Computed values

We ran DFT (r2SCAN) on an O atom (bonded to 1 In, 1 Ga and 2 Zn; 3.39 Å from the defect) at an O vacancy (charge +2; the missing O was bonded to 2 Ga and 1 Zn; nearest metals Ga at 2.3 Å, Zn at 2.6 Å, Ga at 3.0 Å, Ga at 3.4 Å and Zn at 3.4 Å) in am-InGaZnO₄ (remark: such values missed their lab check; a learned potential made the glass) and found that its ¹⁷O NMR quadrupolar coupling parameter C_Q is 2.10 MHz and its EFG tensor asymmetry is 0.55.